First-principles data

Task: estimate the DD-PBE0 on HSE06 geometries result for a Si-on-Al substitution paired with a H interstitial defect in α-aluminum oxide (charge +1, spin 1/2, about C1 symmetry, nucleus: O with 1 Si at 1.84 Å, 3 Al at 1.91 to 2.01 Å and 1 H at 2.06 Å, 2.06 Å from the atom with the most spin) (remark: this charge is never the stable one).
Answer: ¹⁷O hyperfine coupling (Axx + Ayy + Azz)/3 -43.3 MHz, anisotropic part b of the ¹⁷O hyperfine interaction (A∥ = a_iso + 2b) -7.77 MHz and spin density integrated over the atom's Voronoi cell 0.042 electrons

Q: What does DD-PBE0 on HSE06 geometries give for an As-on-Si substitution paired with a F interstitial defect in alpha-quartz silica (charge +1, spin 1/2, about C1 symmetry, nucleus: O with 2 Si at 1.59 to 1.61 Å, 4.11 Å from the atom with the most spin)?
A: The ¹⁷O hyperfine coupling (Axx + Ayy + Azz)/3 is -6.08 MHz, the anisotropic part b of the ¹⁷O hyperfine interaction (A∥ = a_iso + 2b) is -1.68 MHz, the eQV_zz/h at the ¹⁷O nucleus is -5.25 MHz and the spin density integrated over the atom's Voronoi cell is 0.008 electrons.